First-principles data

CrBaO4 in No. 11
functional: PBE
magnetic moment: 0.00 μ_B/atom

NbLi3O4 in No. 164
functional: PBEsol
magnetic moment: 0.00 μ_B/atom

Th3Sb4 in I-43d
functional: r2SCAN
magnetic moment: 0.00 μ_B/atom

TaTiRa2O6 in No. 225
functional: HSE06
magnetic moment: 0.00 μ_B/atom

BaSrO6 in No. 200
functional: PBE
magnetic moment: 0.25 μ_B/atom

BaO2H2 in No. 9
functional: r2SCAN
magnetic moment: 0.00 μ_B/atom

K2GeF6 in No. 164
functional: HSE06
magnetic moment: 0.00 μ_B/atom

Ga3CaN3 in No. 160
functional: r2SCAN
magnetic moment: 0.00 μ_B/atom

Hf2MnIn in Fm-3m
functional: r2SCAN
magnetic moment: 0.00 μ_B/atom

B3O4F in Cmc21
functional: r2SCAN
magnetic moment: 0.00 μ_B/atom

GaCo2MnZr2 in No. 166
functional: r2SCAN
remark: the magnetic order is undecided
magnetic moment: 0.08 μ_B/atom

Ca4Rb3Cs5Cl16 in No. 99
functional: r²SCAN+rVV10
magnetic moment: 0.00 μ_B/atom

Ni3CdO6 in No. 146
functional: r²SCAN+U
magnetic moment: 0.20 μ_B/atom

BeMgLaH7 in No. 76
functional: r2SCAN
magnetic moment: 0.00 μ_B/atom

Al2AgLiS4 in No. 4
functional: r²SCAN+rVV10
magnetic moment: 0.00 μ_B/atom

ZrNaCsF6 in No. 36
functional: r2SCAN
magnetic moment: 0.00 μ_B/atom

NdLiTeS in No. 166
functional: r2SCAN
remark: 4f moments left out
magnetic moment: 0.00 μ_B/atom

BeCr2B3 in No. 194
functional: r2SCAN
magnetic moment: 0.00 μ_B/atom

MgTe2 in No. 113
functional: rev-vdW-DF2
magnetic moment: 0.00 μ_B/atom

FeCsF5 in No. 83
functional: r²SCAN+U
magnetic moment: 0.00 μ_B/atom

TaInSr2O6 in No. 148
functional: r²SCANh
magnetic moment: 0.00 μ_B/atom

Bi2CoGd6 in No. 189
functional: r2SCAN
magnetic moment: 5.30 μ_B/atom

SnPbBr4 in No. 4
functional: rev-vdW-DF2
magnetic moment: 0.00 μ_B/atom

LiI in No. 156
functional: HSE06
magnetic moment: 0.00 μ_B/atom